compound; symmetry; method; result
Eu₂GeSe₄; P2₁/m, #11; r2SCAN+rVV10; hole mass along the b-axis 38 mₑ
Sr₃CaS₄; P4/mmm, #123; r2SCAN+rVV10; "basal-plane hole effective mass 0.90 mₑ; hole effective mass along the c axis 1.0 mₑ"
RaAl(BO₃)F₂; P6₃/m, #176; r2SCAN; "basal-plane hole effective mass 4.5 mₑ; hole effective mass along the c axis 23 mₑ"
SrCuZnF6; C2; r2SCAN; mh* (2° from c) 48 mₑ
BiAlO3; C2/c; r2SCAN; "effective mass of holes at an angle of 4° to [101] 1.4 mₑ; hole mass along the b-axis 1.9 mₑ; effective mass of holes at an angle of 3° to [10−1] 2.4 mₑ"
GaCmO₃; Pnma, #62; r2SCAN; "hole mass along the b-axis 5.6 mₑ; hole effective mass along [100] 6.7 mₑ; hole effective mass along the c axis 8.1 mₑ"
K₂Cd₂TeO₆; C2/m, #12; r2SCAN; "hole mass along the b-axis 5.3 mₑ; valence-band hole effective mass at an angle of 6° to a 7.1 mₑ; mh* (6° from c*) 39 mₑ"
CsRhMo2O8; C2/m; r2SCAN; "hole mass along the b-axis 1.0 mₑ; valence-band hole effective mass at an angle of 3° to a 30 mₑ"
La₂ZnPdO₆; P2₁/c, #14; r2SCAN; "valence-band hole effective mass at an angle of 12° to a 2.6 mₑ; hole mass along the b-axis 2.9 mₑ; mh* (12° from c*) 5.1 mₑ"
zirconium tetrafluoride (ZrF₄); I4₁/amd, #141; r2SCAN; "basal-plane hole effective mass 7.8 mₑ; hole effective mass along the c axis 1.2 mₑ"
terbium oxyselenide (Tb₂O₂Se); P-3m1, #164; r2SCAN; "basal-plane hole effective mass 0.56 mₑ; hole effective mass along the c axis 4.0 mₑ"
KNaCuF6; P312; r2SCAN; "basal-plane hole effective mass 45 mₑ; hole effective mass along the c axis 26 mₑ"
C₆H₁₆Cl₆HfN₂S₂; P2₁/c, #14; r2SCAN+rVV10; "mh* (7° from c) 5.1 mₑ; hole mass along the b-axis 17 mₑ; effective mass of holes at 7° to the bc-plane normal 20 mₑ"
Hf₂Pt₂SnGe; Pm, #6; r2SCAN; "hole mass along the b-axis 0.56 mₑ; effective mass of holes at 13° to the bc-plane normal 0.63 mₑ; mh* (13° from c) 0.70 mₑ"
C₁₃H₁₇NO₃; P-1, #2; r2SCAN+rVV10; "effective mass of holes at an angle of 19° to [110] 5.2 mₑ; effective mass of holes at an angle of 11° to [1−10] 10 mₑ"
zirconium disulfide (ZrS₂); R-3m, #166; r2SCAN+rVV10; "basal-plane hole effective mass 2.5 mₑ; hole effective mass along the c axis 0.39 mₑ"